Simulation summary

- BaPd2Ge (R-3m): DFT (r2SCAN) n(Ge 4p) per atom summed over filled states 3.2, DOS-weighted average of E − E_F over occupied Ge 4p states -3.00 eV